Calculated properties

According to r2SCAN+rVV10 on rev-vdW-DF2 geometries, an ordered monolayer of the amine C18H39N (R-NH2 → RNH2*, R = octadecyl) on clean wurtzite ZnO(10-10) (remark: not checked against measurements; a small difference, which magnifies errors) has a reaction energy per added molecule (on going from 2.98 to 3.98 per nm², negative if favourable) of -2.7 eV and a reaction energy per added molecule (on going from 3.98 to 4.47 per nm², negative if favourable) of -2.3 eV.

At the HSE06-D3//r2SCAN+rVV10 level, CoCp2 adsorbed on chlorinated rutile TiO2(110), with 2.6 terminal Cl and 2.6 bridging Cl per nm² (coverage 0.87 per nm², intact) (remark: not checked against measurements; a self-trapped state could be lower; the gap nearly closes, so it's sensitive to the cell and method; depends on the slab's thickness) shows an adsorption energy (negative if bound) of -1.86 eV.

According to RPBE on r2SCAN geometries, dissolved Pd in TaSi2 [P6222] (rich limits set by the pure elements or spontaneous vacancies, ignoring other compounds) (remark: the same calculation in r2SCAN missed its lab check; this route is in doubt) has an equilibrium activation energy of diffusion by Ta vacancies, from its most stable site (Ta-rich) of 9.89 eV and an equilibrium activation energy of diffusion by Ta vacancies, from its most stable site (Si-rich) of 6.62 eV.

At the r2SCAN + T-matrix and Boltzmann transport level, Cr at the In position (Cr_{In}) in bixbyite In2O3 [Ia-3] (In(C2) site, charge 0, 3 unpaired electrons, defect density 1×10^20 cm^-3, at 300 K, relaxation-time approx.) (remark: this method missed its lab check; leaves out scattering by the defect's spin or reorientation) shows a phonon frequency (below which 50% of the heat is carried) of 1.5 THz and a phonon mean free path (below which 50% of the heat is carried) of 120 nm.